DFT results

r2SCAN+rVV10 run on TiN(111) with a full monolayer of O at the next-layer N lattice sites and 1/3 ML H bonded to O, reaction O-H* + HfCl4 → O-HfCl3* + HCl at a full inhibitor layer of 3-hexyne (bound by hexyne + H* → C6H11*; 3.1 per nm²), less one molecule per cell,, 1.62 nm² cell (remark: not checked against measurements; the top may be a constrained point on the way into the layer) finished: transition-state energy (relative to the separated reactants) = -0.11 eV, activation barrier (from the adsorbed state) = 0.46 eV, shift of the transition-state energy by the inhibitor (inhibited less uninhibited surface, each at its best site) = 0.98 eV
transition-state theory on HSE06-D3(BJ)//r2SCAN+rVV10 run on a-HfO2 (6.7 OH/nm²), tetrakis(dimethylamido)hafnium adsorbed on a full inhibitor layer of benzoic acid (bound by PhCOOH + OH* → C7H5O2* + H2O; 5.0 per nm²), less one molecule per cell,, 1.19 nm² cell, gas at 10 Pa (remark: not checked against measurements; one patch of a glass that a learned potential made; with estimated vibrations) finished: log10 of the equilibrium fractional coverage by the intact molecule, ignoring reactions (250 °C) = -8.4
transition-state theory on HSE06-D3(BJ)//r2SCAN+rVV10 run on amorphous SiO2 with 4.1 Si-CH3 per nm², tetrakis(ethylmethylamido)hafnium adsorbed, 1.45 nm² cell, gas at 10 Pa (remark: not checked against measurements; one patch of a glass that a learned potential made; the slab may have a lower form) finished: log10 of the equilibrium fractional coverage by the intact molecule, ignoring reactions (250 °C) = -6.4
transition-state theory on rev-vdW-DF2//r2SCAN+rVV10 run on clean (0001) surface of ruthenium, reaction [C6H5FN]* + Ru(tmm)(CO)3 → [C6H5FN]Ru(tmm)(CO)2* + CO (Ru(tmm)(CO)3 = tricarbonyl(trimethylenemethane)ruthenium) at a full inhibitor layer of FC6H4NH2 (bound by FC6H4NH2 → C6H5NF* + ½ H2; 2.5 per nm²), less one molecule per cell,, 1.57 nm² cell, gas at 10 Pa (remark: not checked against measurements; from a constrained structure, not a true saddle; with estimated vibrations) finished: log10 of the rate constant of the reaction from the adsorbed state in s⁻¹ (250 °C) = 2.8
transition-state theory on rev-vdW-DF2//r2SCAN+rVV10 run on clean (110) surface of tungsten, reaction [C6H5N]H* + SiH2(NEt2)2 → [C6H5N]SiH2(NEt2)* + HNEt2 (SiH2(NEt2)2 = bis(diethylamino)silane) at a full inhibitor layer of aniline (bound by aniline → C6H6N* + ½ H2; 2.7 per nm²), 1.48 nm² cell, gas at 10 Pa (remark: not checked against measurements; an unconfirmed saddle; the separated products may be too high; with estimated vibrations) finished: log10 of the net rate per site in s⁻¹, ignoring competing reactions (150 °C) = -14.2, log10 of the net rate per site in s⁻¹, ignoring competing reactions (250 °C) = -12.0, log10 of the net rate per site in s⁻¹, ignoring competing reactions (350 °C) = -10.5